Simulation summary

compound; case; method; remark; result
amorphous SiO2 with 4.1 OH per nm²; "reaction [C8H18O3P]* + Mo(CO)6 → [C8H18O3P]Mo(CO)5* + CO at a full inhibitor layer of octylphosphonic acid (bound by OctPO3H2 + OH* → PC8H18O3* + H2O; 4.1 per nm²), less one molecule per cell,, 1.45 nm² cell"; HSE06-D3(BJ)//r2SCAN+rVV10; "not checked against measurements; one patch of a glass that a learned potential made; the reference layer relaxed to a lower form; the slab has a lower form"; energy of the adsorbed products relative to the separated reactants 1.22 eV
clean Ru(0001) surface; "reaction CH3S* + H2O → MeSH + OH* at a full inhibitor layer of methanethiol (bound by MeSH → CH3S* + ½ H2; 6.3 per nm²), 1.57 nm² surface unit cell"; RPBE//r2SCAN+rVV10; r2SCAN+rVV10 missed its lab check on layers' densities and losses; "energy of the adsorbed products relative to the separated reactants 1.24 eV; ΔE_rxn (separated reactants → separated products) 1.00 eV; reaction energy including product desorption, relative to the separated reactants, with the surface annealed 0.70 eV; ΔE_des (gaseous product) -0.23 eV"
pristine TiN(100); "reaction Mo(CO)6 → Mo(CO)5* + CO* at a full inhibitor layer of acetic acid (bound by AcOH → C2H3O2* + ½ H2; 5.6 per nm²), 1.78 nm² surface unit cell"; optB88-vdW//r2SCAN+rVV10; not checked against measurements; "ΔE‡ relative to the separated reactants 1.05 eV; surface reaction barrier starting from the adsorbed state 1.67 eV; inhibitor-induced shift in transition-state energy (inhibited minus uninhibited surface, each at its best site) 1.87 eV; energy of the adsorbed products relative to the separated reactants 0.80 eV"
a-HfO2 with a surface OH coverage of 6.7 per nm²; "reaction [C3H7O]* + Hf(NMe2)4 → NMe2* + [C3H7O]Hf(NMe2)3 (Hf(NMe2)4 = tetrakis(dimethylamido)hafnium) at a full inhibitor layer of isopropanol (bound by iPrOH + OH* → C3H7O* + H2O; 5.0 per nm²), 1.19 nm² surface unit cell"; HSE06-D3(BJ)//r2SCAN+rVV10; "not checked against measurements; one patch of a glass that a learned potential made"; energy of the adsorbed products relative to the separated reactants -0.13 eV
clean Cu(111) surface; "reaction [C4H9S]* + AlEt3 → Et* + [C4H9S]AlEt2 (AlEt3 = triethylaluminium) at a full inhibitor layer of butanethiol (bound by BuSH → C4H9S* + ½ H2; 6.1 per nm²), 1.48 nm² surface unit cell"; optB88-vdW//r2SCAN+rVV10; "not checked against measurements; a surface atom is drawn up, over an unknown barrier"; "energy of the adsorbed products relative to the separated reactants 0.77 eV; ΔE_rxn (separated reactants → separated products) 1.71 eV"
clean W(110) surface; "reaction Hf(NMe2)4 → C8H23HfN4* + H* (by C-H scission; Hf(NMe2)4 = tetrakis(dimethylamido)hafnium) at a full inhibitor layer of dichlorodimethylsilane (bound by SiMe2Cl2 → SiC2H6* + 2 Cl*; 2.0 per nm²), 1.48 nm² supercell, gas pressure 10 Pa"; transition-state theory on optB88-vdW//r2SCAN+rVV10; "not checked against measurements; the inhibitors move aside, over an unknown barrier; with estimated vibrations"; "Arrhenius Ea of the reaction from the adsorbed state at 250 °C 0.38 eV; log10 of the first-order rate constant for reaction of the adsorbed species, in s⁻¹, at 250 °C 4.8; log10(k_−1/s⁻¹) for the reverse step at 250 °C 7.9; log10 of the reaction probability per impingement at T = 250 °C -6.5"